Calculated properties

monoclinic CuIn2F8 (space group C2/m); r2SCAN+U; average Bader charge of Cu 1.50 e; average Bader charge of In 2.24 e; average Bader charge of F -0.75 e
monoclinic Y3PuS6 (space group P21/m); r2SCAN; average Bader charge of Y 2.04 e; average Bader charge of Pu 1.87 e; average Bader charge of S -1.33 e
Tl3BiPu2S6 (space group C2/m); r2SCAN+rVV10; average Bader charge of Tl 0.60 e; average Bader charge of Bi 1.36 e; average Bader charge of Pu 1.81 e; average Bader charge of S -1.13 e
michenerite (BiPdTe); r2SCAN+rVV10; average Bader charge of Bi 0.55 e; average Bader charge of Pd -0.34 e; average Bader charge of Te -0.20 e
rhombohedral ordered Mg0.5Cd0.5Se (space group R3m); r2SCAN+rVV10; average Bader charge of Mg 1.65 e; average Bader charge of Cd 0.81 e; average Bader charge of Se -1.23 e
BaNiGe3 (space group Cmcm); r2SCAN; average Bader charge of Ba 1.23 e; average Bader charge of Ni -0.39 e; average Bader charge of Ge -0.28 e
tetragonal Er2Ge2O7; r2SCAN; average Bader charge of Er 2.26 e; average Bader charge of Ge 2.48 e; average Bader charge of O -1.35 e
triclinic TiSe2I2 (space group P-1); r2SCAN+rVV10; average Bader charge of Ti 1.64 e; average Bader charge of Se -0.34 e; average Bader charge of I -0.47 e